formula & space group & case & theory & remark & result \\
\hline
gas-phase oxidative addition IrCp(CO) + HBr → IrHCpBr(CO) & - & - & PW6B95-D3(BJ)//ωB97X-D3(BJ) & the same calculation in ωB97M-V missed its lab check on transition metals' reaction enthalpies; strong spin-orbit coupling is left out & reaction enthalpy at 298 K -255.8 kJ/mol \\
amorphous InGaZnO_x (In/Ga/Zn molar ratio 5/1/6) & - & O atom (bonded to 1 In and 3 Zn; 2.89 Å from the defect) at an O vacancy holding one H (charge +1; as H on metal; the missing O was bonded to 2 In and 2 Zn; nearest metals Zn at 1.7 Å, In at 2.0 Å, In at 2.6 Å, Zn at 2.8 Å and Zn at 3.0 Å) & r2SCAN meta-GGA & not checked against measurements; a learned potential made the glass; without the cell's charged background, about 0.2 eV higher per unit of positive charge; with the core hole its sign may differ & initial-state O 1s binding-energy shift (relative to its element's mean in the defect-free film) -0.07 eV; initial-state O 1s binding-energy shift (relative to the same atom without the defect) 0.01 eV \\
reaction MoHCp(CO)3* + H* → MoCp(CO)3* + H2* on Mo(110) precovered with 11.4 H per nm² & - & periodic surface cell of 1.75 square nanometres & harmonic transition-state theory on optB88-vdW//rev-vdW-DF2 & the same calculation in rev-vdW-DF2 missed its lab check on clean surfaces' barriers; it may split as it lands; the barrier may be far too high, as the path may not begin at the reactant's lowest pose; only an estimate, as no saddle converged; may be too fast, as any rise to the separated fragments isn't counted & log10 of the forward rate constant in s⁻¹ (200 °C, per site at unit coverages) 2.3; log10 of the forward rate constant in s⁻¹ (300 °C, per site at unit coverages) 4.0; log10 of the forward rate constant in s⁻¹ (400 °C, per site at unit coverages) 5.2 \\
Si-O bond breaking by H2PO4⁻(aq) in SiO2 modeled as a Si(OSiH3)(OH)2-OH cluster & - & explicit solvation by 3 further H2O, 1 mol dm⁻³ etchant, by an associative mechanism & LC-ωPBE-D3(BJ)/SMD//B3LYP-D4 & this method missed its lab check & Gibbs energy of the reactant complex relative to the separated reactants (25 °C) 7.5 kJ/mol; Gibbs energy of the first transition state relative to the separated reactants (Si-O forms, 25 °C) 40.7 kJ/mol; Gibbs energy of the first intermediate relative to the separated reactants (adduct, 25 °C) 31.6 kJ/mol; Gibbs energy of the second transition state relative to the separated reactants (H transfer, 25 °C) 41.0 kJ/mol; Gibbs energy of the second intermediate relative to the separated reactants (adduct, 25 °C) 42.8 kJ/mol; Gibbs energy of the third transition state relative to the separated reactants (Si-O breaks, 25 °C) 48.7 kJ/mol \\
initially bare rutile TiO2(110), after replacing 2.6 O per nm² by S & - & in-plane supercell area: 1.15 nm2 & r2SCAN+rVV10 & from a provisional projection; sensitive to the slab's thickness & mean ICOHP of the intact back bonds to O before the modification (surface Ti bonded to 1 S of the added atoms) -3.95 eV; mean ICOHP of the intact back bonds to O after the modification (surface Ti bonded to 1 S of the added atoms) -4.25 eV \\
amorphous InGaZnO_x (In/Ga/Zn molar ratio 3/2/1) & - & O atom (bonded to 2 In, 1 Ga and 1 Zn; 2.87 Å from the defect) at an O vacancy holding one H (charge +1; as H on metal; the missing O was bonded to 2 In, 1 Ga and 1 Zn; nearest metals In at 2.0 Å, In at 2.1 Å, Ga at 2.7 Å, Zn at 2.9 Å and Zn at 3.0 Å) & LAK on r2SCAN geometries & such values missed their lab check; a learned potential made the glass & quadrupole coupling C_Q of ¹⁷O -2.12 MHz \\
ordered Hf0.5Zr0.5O2 & Pc & Si_{Hf}–O_{i}, polar orthorhombic phase, Hf and Zr in alternate (001) planes, charge +1, spin 1/2, about C1 symmetry, nucleus: Si with 6 O at 1.73 to 1.88 Å, part of the defect, 1.83 Å from the atom with the most spin & HSE06 hybrid DFT & this charge is never the stable one; the isotropic part lacks core polarization & isotropic ²⁹Si hyperfine coupling a 15.6 MHz; axial ²⁹Si hyperfine coupling b (A∥ = a + 2b) -0.61 MHz \\
bare C54-TiSi2(001) & - & surface Si atom (bonded to 3 Si and 4 Ti, and to O of the adsorbate; level with the adsorbate-free surface's top heavy atom) beside intact adsorbed SO2, coverage 0.64 per nm² & PBEsol ΔSCF on r2SCAN+rVV10 geometries & its lab check passed, but had no case like this; the thin slab distorts; the surface is metastable, as it has a lower form; at best metastable, as a reacted form is lower & core-level Si 2p3/2 binding energy (from the Fermi level, calibrated to one measured line) 99.91 eV; core-level Si 2p3/2 binding-energy shift (relative to the substrate's own line) 0.75 eV \\